Computed values

| Formula | Space group | Method | Result |
|---|---|---|---|
| monoclinic AgFeF5 | C2/c, No. 15 | HSE06 hybrid DFT | calculated minimum vertical gap between the valence and conduction bands 2.85 eV |
| perovskite MgCoH3 | - | HSE06 hybrid DFT | calculated minimum vertical gap between the valence and conduction bands 3.59 eV |
| triclinic C8H8OS2 | P-1, No. 2 | HSE06 hybrid DFT | calculated minimum vertical gap between the valence and conduction bands 2.86 eV; calculated band gap including spin-orbit coupling 2.74 eV |
| VTc2O9 | Cmc21 | HSE06 hybrid DFT | calculated minimum vertical gap between the valence and conduction bands 2.16 eV |